Calculated properties

ZrPd8 [I4/mmm] by mBEEF => DOS near EF (about ±0.4 eV) 0.861 states/eV per atom
InAl4As3P2 [Imm2] by DFT-PBEsol => average volume per atom 22.8 Å³/atom
CsLaTe2 [P63/mmc] by DFT-r2SCAN => average volume per atom 43.8 Å³/atom
rhombohedral CdZn4S2Te3 [R3m, #160] by DD-RSH-CAM => calculated bandgap 1.69 eV
monoclinic ZrTaIr2 [Pm, #6] by optB88-vdW => average volume per atom 17.6 Å³/atom
trigonal Cu2Al3 [P-3m1, #164] by DFT-PBEsol => average volume per atom 14.5 Å³/atom
tetragonal Na2TlNbO4 [I-42m, #121] by DFT-PBEsol => average electronic part of the relative permittivity 3.923, orientationally averaged refractive index in the long-wavelength limit 1.981, linear birefringence (e-ray index minus o-ray index) -0.014, lowest optical-branch frequency at the BZ center (negative for an imaginary mode) -25.94 1/cm
monoclinic Ba2Mg2Te3Se [Pm, #6] by DFT (LDA) (remark: doubtful) => average electron effective mass 0.71 m0
tetragonal TaW4 [I4/m, #87] by optB88-vdW => average volume per atom 16.4 Å³/atom
alpha-ThSi2-type lanthanum disilicide by DFT-PBEsol => average volume per atom 21.0 Å³/atom
hexagonal titanium [P6/mmm, #191], +2.4% [1-100] uniaxial strain by DFT (LDA) (remark: doubtful: the average over energy may be far from the value at the Fermi level itself, and can even change the other way) => DOS near EF (about ±0.2 eV) 1.005 states/eV per atom
monoclinic SrCdC2N4 [P2/m, #10] by DFT-r2SCAN => average volume per atom 15.1 Å³/atom